[a learned potential, which relaxed it where DFT didn't] WReGa (space group P4/nmm, no. 129): MLIP-optimized volume = 14.84 Å3/atom, formation energy from geometry optimization with a machine learning interatomic potential alone = -0.069 eV/atom, MLIP hull distance at the MLIP-optimized geometry = -9 meV/atom
[PBEsol] MoS2: monolayer MoS2 with 1 Cl and 1 H added, and 1 S removed, structure 8ea67e: E_rel (start = 0) = -1.25 eV
[the study of doping limits (r2SCAN, against HSE06's band edges)] Na2Hg3S4 (space group Pbca, no. 61): n-type pinning energy below the CBM = 0.45 eV, VBM-referenced Fermi energy at the hole-doping limit = 0.56 eV
[DFT (r2SCAN)] Th3In2Po3 (space group P4/mmm, no. 123): net magnetization = 0.00 Bohr magnetons per atom